Simulation summary

crystal & space group & functional & magnetic moment [μ_B/atom] \\
\hline
KSc(SO4)2 & R-3m & PBE0 & 0.00 \\
monoclinic CuPS & Cc & HSEsol & 0.00 \\